Compound	System	Theory	Highest occupied level of the slab (before the step, relative to vacuum) [eV]	Lowest unoccupied level of the slab (before the step, relative to vacuum) [eV]	Highest occupied level of the slab (after the step, with any gaseous product gone, relative to vacuum) [eV]	Lowest unoccupied level of the slab (after the step, with any gaseous product gone, relative to vacuum) [eV]
low-cristobalite SiO2(101) carrying 4.9 single (Q³) SiOH groups per 100 Å²	reaction O-GaEt(OH)* + H2O → O-Ga(OH)2* + C2H6 (co-reactant's ligand exchange; following O-H* + GaEt3 → O-GaEt2* + C2H6 and then O-GaEt2* + H2O → O-GaEt(OH)* + C2H6; the grafted Ga is bonded to one O and one OH of the surface), computational cell spanning 1.63 nm^2	r2SCAN+rVV10	-6.84	-1.29	-7.26	-1.97